compound & space group & functional & remark & result \\
\hline
Ni$_{3}$Pd$_{4}$Zn & No. 123 & GGA-PBEsol & - & largest atomic moment 0.69 μB; magnetisation 0.31 T; size of the spin polarisation at Fermi level 68 %; lead of parallel spins over the best other order 17 meV per magnetic atom \\
ScTi$_{3}$O$_{6}$ & No. 15 & r²SCAN+U & - & largest atomic moment 0.71 μB; magnetisation 0.00 T; lead of parallel spins over the best other order -3 meV per magnetic atom \\
MoMnRuIr5 & Amm2 & r2SCAN meta-GGA & - & largest atomic moment 3.41 μB; magnetisation 0.00 T; size of the spin polarisation at Fermi level 0.00 %; lead of parallel spins over the best other order -102 meV per magnetic atom \\
Co3NiPdPtCu4 & P4/mmm & r2SCAN meta-GGA & the magnetic order is undecided & largest atomic moment 2.08 μB; magnetisation 0.64 T; size of the spin polarisation at Fermi level 32 %; lead of parallel spins over the best other order 0.0 meV per magnetic atom \\
ScTi$_{3}$Mn$_{8}$ & No. 8 & r2SCAN meta-GGA & - & largest atomic moment 3.16 μB; magnetisation 0.00 T; size of the spin polarisation at Fermi level 0.00 % \\
BaLa$_{2}$MnO$_{6}$ & No. 8 & r²SCAN+U & the magnetic order is undecided & largest atomic moment 2.51 μB; magnetisation 0.22 T; lead of parallel spins over the best other order 0.0 meV per magnetic atom \\
NiTi$_{2}$S$_{4}$ & No. 12 & r2SCAN meta-GGA & - & largest atomic moment 0.85 μB; magnetisation 0.02 T; size of the spin polarisation at Fermi level 55 % \\
VMn3Al2 & P-3m1 & r2SCAN meta-GGA & - & largest atomic moment 3.47 μB; magnetisation 1.10 T; size of the spin polarisation at Fermi level 23 % \\
Mg$_{4}$Ni$_{2}$GeO$_{8}$ & No. 139 & r²SCAN+U & - & largest atomic moment 1.66 μB; magnetisation 0.00 T; lead of parallel spins over the best other order -117 meV per magnetic atom \\
Nb$_{3}$In$_{6}$Si & No. 100 & r2SCAN meta-GGA & the magnetic order is undecided & largest atomic moment 0.81 μB; magnetisation 0.02 T; size of the spin polarisation at Fermi level 1 %; lead of parallel spins over the best other order 0.0 meV per magnetic atom \\
K$_{2}$NaMnH$_{6}$ & No. 225 & r2SCAN meta-GGA & the magnetic order is undecided & largest atomic moment 1.59 μB; magnetisation 0.18 T; lead of parallel spins over the best other order 0.0 meV per magnetic atom \\
Mn5TeCl9 & P-3m1 & r²SCAN+rVV10 & the magnetic order is undecided & largest atomic moment 4.45 μB; magnetisation 0.14 T; lead of parallel spins over the best other order -1 meV per magnetic atom \\
ZnMnO$_{2}$ & No. 122 & r2SCAN meta-GGA & - & largest atomic moment 3.90 μB; magnetisation 0.00 T; lead of parallel spins over the best other order -151 meV per magnetic atom \\
Ca$_{2}$TiF$_{6}$ & No. 2 & r2SCAN meta-GGA & the magnetic order is undecided & largest atomic moment 1.35 μB; magnetisation 0.04 T; lead of parallel spins over the best other order -39 meV per magnetic atom \\
Cs$_{5}$NiPt$_{3}$ & No. 189 & r2SCAN meta-GGA & the magnetic order is undecided & largest atomic moment 0.88 μB; magnetisation 0.00 T; lead of parallel spins over the best other order -0.7 meV per magnetic atom \\
TiGeMoO$_{6}$ & No. 113 & r²SCAN+U & the magnetic order is undecided & largest atomic moment 1.13 μB; magnetisation 0.00 T; lead of parallel spins over the best other order -1 meV per magnetic atom \\
Mn$_{3}$PtH & No. 115 & r2SCAN meta-GGA & - & largest atomic moment 3.42 μB; magnetisation 0.00 T; size of the spin polarisation at Fermi level 0.00 %; lead of parallel spins over the best other order -250 meV per magnetic atom \\
RuTaO$_{5}$ & No. 55 & r2SCAN meta-GGA & - & largest atomic moment 1.15 μB; magnetisation 0.00 T; lead of parallel spins over the best other order -77 meV per magnetic atom \\
Fe2PdPt & P4/mmm & r2SCAN meta-GGA & - & largest atomic moment 3.28 μB; magnetisation 1.49 T; size of the spin polarisation at Fermi level 58 % \\
LiCoNi$_{4}$Ga$_{2}$ & No. 166 & GGA-PBEsol & the magnetic order is undecided & largest atomic moment 1.41 μB; magnetisation 0.00 T; size of the spin polarisation at Fermi level 0.00 %; lead of parallel spins over the best other order -1 meV per magnetic atom \\
GaZr$_{2}$MoN$_{5}$ & No. 119 & r2SCAN meta-GGA & the magnetic order is undecided & largest atomic moment 0.28 μB; magnetisation 0.06 T; size of the spin polarisation at Fermi level 7 %; lead of parallel spins over the best other order 0.0 meV per magnetic atom \\
Nb$_{6}$Mn$_{6}$Si$_{4}$BAs & No. 189 & r2SCAN meta-GGA & - & largest atomic moment 2.81 μB; magnetisation 0.00 T; size of the spin polarisation at Fermi level 0.00 %; lead of parallel spins over the best other order -63 meV per magnetic atom \\
FeScRuO$_{5}$ & No. 14 & r²SCAN+U & - & largest atomic moment 3.82 μB; magnetisation 0.00 T; lead of parallel spins over the best other order -141 meV per magnetic atom \\
La2Co3Ru & C2/m & r2SCAN meta-GGA & - & largest atomic moment 1.70 μB; magnetisation 0.00 T; size of the spin polarisation at Fermi level 0.00 % \\
AgMg2F6 & P42/mnm & r2SCAN meta-GGA & - & largest atomic moment 0.60 μB; magnetisation 0.00 T; lead of parallel spins over the best other order -13 meV per magnetic atom \\
Co2Ni & P-3m1 & r²SCAN+rVV10 & - & largest atomic moment 1.92 μB; magnetisation 1.59 T; size of the spin polarisation at Fermi level 68 %; lead of parallel spins over the best other order 58 meV per magnetic atom \\
Cd3Cr9AsS15 & Pm & r2SCAN meta-GGA & - & largest atomic moment 2.97 μB; magnetisation 0.58 T; lead of parallel spins over the best other order 8 meV per magnetic atom \\
Co$_{6}$Ir & No. 225 & r2SCAN meta-GGA & - & largest atomic moment 2.00 μB; magnetisation 1.57 T; size of the spin polarisation at Fermi level 61 %; lead of parallel spins over the best other order 139 meV per magnetic atom \\
Fe2SiO3Se & Pbcm & r²SCAN+rVV10 & - & largest atomic moment 3.19 μB; magnetisation 0.00 T; lead of parallel spins over the best other order -107 meV per magnetic atom \\
CuAl$_{2}$O$_{4}$ & No. 74 & r²SCAN+U & - & largest atomic moment 0.72 μB; magnetisation 0.00 T; lead of parallel spins over the best other order -2 meV per magnetic atom \\
Ba$_{2}$CrMn$_{2}$P$_{2}$O$_{2}$ & No. 119 & r2SCAN meta-GGA & - & largest atomic moment 3.78 μB; magnetisation 0.37 T; size of the spin polarisation at Fermi level 61 %; lead of parallel spins over the best other order -323 meV per magnetic atom \\
TaVWCrAgAl & No. 156 & r2SCAN meta-GGA & - & largest atomic moment 3.44 μB; magnetisation 0.00 T; size of the spin polarisation at Fermi level 4 % \\